Computed values

formula  symmetry  theory  result
C<sub>22</sub>H<sub>28</sub>Cl<sub>6</sub>O<sub>9</sub>  R3m, No. 160  r2SCAN+rVV10  electron density-of-states effective mass 14 mₑ; effective density of states in the conduction band at 300 K 1.3e+21 cm⁻³; energy offset of the second conduction band from the first 0.22 eV; hole effective mass 14 mₑ; density-of-states mass m<sub>d</sub>* for holes 16 mₑ; N<sub>v</sub> at 300 K 1.6e+21 cm⁻³
orthorhombic Y2MnGe4O12  Cmme  r2SCAN+U  electron density-of-states effective mass 0.42 mₑ; effective density of states in the conduction band at 300 K 6.7e+18 cm⁻³; energy distance to the next-lowest conduction band with the same spin orientation 1.40 eV; hole effective mass 26 mₑ; density-of-states mass m<sub>d</sub>* for holes 11 mₑ; N<sub>v</sub> at 300 K 9.2e+20 cm⁻³
SnAgSbSe<sub>3</sub>  P2<sub>1</sub>/m, No. 11  r2SCAN+rVV10  electron density-of-states effective mass 0.86 mₑ; effective density of states in the conduction band at 300 K 2e+19 cm⁻³; energy offset of the second conduction band from the first 0.26 eV; hole effective mass 0.46 mₑ; density-of-states mass m<sub>d</sub>* for holes 1.2 mₑ; N<sub>v</sub> at 300 K 3.1e+19 cm⁻³
K<sub>4</sub>CuNi<sub>3</sub>F<sub>12</sub> (potassium copper nickel fluoride)  Im-3m, No. 229  r2SCAN+U  electron density-of-states effective mass 8.8 mₑ; effective density of states in the conduction band at 300 K 6.6e+20 cm⁻³; energy distance to the next-lowest conduction band with the same spin orientation 3.03 eV; separation between the spin-up and spin-down conduction band minima 2.09 eV; hole effective mass 5.2 mₑ; density-of-states mass m<sub>d</sub>* for holes 7.3 mₑ
C<sub>14</sub>H<sub>18</sub>Cl<sub>2</sub>N<sub>2</sub>O<sub>2</sub>  P-1, No. 2  r2SCAN+rVV10  electron density-of-states effective mass 4.2 mₑ; effective density of states in the conduction band at 300 K 2.1e+20 cm⁻³; energy offset of the second conduction band from the first 0.85 eV; hole effective mass 4.0 mₑ; density-of-states mass m<sub>d</sub>* for holes 4.0 mₑ; N<sub>v</sub> at 300 K 2e+20 cm⁻³
Rb<sub>2</sub>Pb<sub>3</sub>Br<sub>8</sub> (rubidium lead bromide)  C2/m, No. 12  r2SCAN+rVV10  electron density-of-states effective mass 0.64 mₑ; effective density of states in the conduction band at 300 K 1.3e+19 cm⁻³; energy offset of the second conduction band from the first 0.72 eV; hole effective mass 3.6 mₑ; density-of-states mass m<sub>d</sub>* for holes 5.0 mₑ; N<sub>v</sub> at 300 K 2.8e+20 cm⁻³
KTl<sub>3</sub>In<sub>2</sub>Br<sub>6</sub> (potassium thallium indium bromide)  C2/m, No. 12  r2SCAN+rVV10  electron density-of-states effective mass 0.84 mₑ; effective density of states in the conduction band at 300 K 1.9e+19 cm⁻³; energy offset of the second conduction band from the first 0.76 eV; hole effective mass 0.64 mₑ; density-of-states mass m<sub>d</sub>* for holes 1.1 mₑ; N<sub>v</sub> at 300 K 3.1e+19 cm⁻³
Fr2BrCl7  I4/mmm  r2SCAN+rVV10  electron density-of-states effective mass 4.9 mₑ; effective density of states in the conduction band at 300 K 2.7e+20 cm⁻³; energy offset of the second conduction band from the first 0.11 eV; hole effective mass 0.95 mₑ; density-of-states mass m<sub>d</sub>* for holes 4.1 mₑ; N<sub>v</sub> at 300 K 2.1e+20 cm⁻³
CaCe2S2F4  I4/mmm  r2SCAN  electron density-of-states effective mass 0.46 mₑ; effective density of states in the conduction band at 300 K 8e+18 cm⁻³; energy distance to the next-lowest conduction band with the same spin orientation 0.40 eV; separation between the spin-up and spin-down conduction band minima 0.20 eV; hole effective mass 3.1 mₑ; density-of-states mass m<sub>d</sub>* for holes 3.1 mₑ
NaBaPdH<sub>3</sub> (sodium barium palladium hydride)  P6<sub>3</sub>/mmc, No. 194  r2SCAN  electron density-of-states effective mass 2.2 mₑ; effective density of states in the conduction band at 300 K 8e+19 cm⁻³; energy offset of the second conduction band from the first 0.00 eV; hole effective mass 0.90 mₑ; density-of-states mass m<sub>d</sub>* for holes 1.9 mₑ; N<sub>v</sub> at 300 K 6.6e+19 cm⁻³
TlBiMnCl<sub>6</sub> (thallium bismuth manganese chloride)  P-31c, No. 163  r2SCAN+U+rVV10  electron density-of-states effective mass 1.7 mₑ; effective density of states in the conduction band at 300 K 5.4e+19 cm⁻³; energy distance to the next-lowest conduction band with the same spin orientation 0.00 eV; hole effective mass 2.5 mₑ; density-of-states mass m<sub>d</sub>* for holes 4.6 mₑ; N<sub>v</sub> at 300 K 2.5e+20 cm⁻³
RbPbSmBr<sub>6</sub> (rubidium lead samarium bromide)  P-31c, No. 163  r2SCAN+rVV10  electron density-of-states effective mass 13 mₑ; effective density of states in the conduction band at 300 K 1.2e+21 cm⁻³; energy offset of the second conduction band from the first 0.00 eV; hole effective mass 9.3 mₑ; density-of-states mass m<sub>d</sub>* for holes 14 mₑ; N<sub>v</sub> at 300 K 1.3e+21 cm⁻³
Nb2Co2GaSb  I-42d  r2SCAN  electron density-of-states effective mass 0.98 mₑ; effective density of states in the conduction band at 300 K 2.4e+19 cm⁻³; energy offset of the second conduction band from the first 0.00 eV; hole effective mass 0.69 mₑ; density-of-states mass m<sub>d</sub>* for holes 1.1 mₑ; N<sub>v</sub> at 300 K 3.1e+19 cm⁻³
C<sub>14</sub>H<sub>9</sub>F<sub>3</sub>N<sub>3</sub>  P-1, No. 2  r2SCAN+rVV10  electron density-of-states effective mass 16 mₑ; effective density of states in the conduction band at 300 K 1.6e+21 cm⁻³; energy distance to the next-lowest conduction band with the same spin orientation 0.00 eV; density-of-states mass m<sub>d</sub>* for holes 12 mₑ; N<sub>v</sub> at 300 K 1.1e+21 cm⁻³; separation of the two highest valence bands in the VBM spin channel 0.02 eV
GdBiI<sub>6</sub> (gadolinium bismuth iodide)  C2, No. 5  r2SCAN+rVV10  electron density-of-states effective mass 31 mₑ; effective density of states in the conduction band at 300 K 4.4e+21 cm⁻³; energy distance to the next-lowest conduction band with the same spin orientation 0.00 eV; separation between the spin-up and spin-down conduction band minima 0.47 eV; hole effective mass 1.7 mₑ; hole eff. mass (in-plane) 1.8 mₑ
Ba<sub>2</sub>SiS<sub>4</sub>  P2<sub>1</sub>/m, No. 11  r2SCAN+rVV10  electron density-of-states effective mass 1.5 mₑ; effective density of states in the conduction band at 300 K 4.8e+19 cm⁻³; energy offset of the second conduction band from the first 0.11 eV; hole effective mass 0.92 mₑ; density-of-states mass m<sub>d</sub>* for holes 3.0 mₑ; N<sub>v</sub> at 300 K 1.3e+20 cm⁻³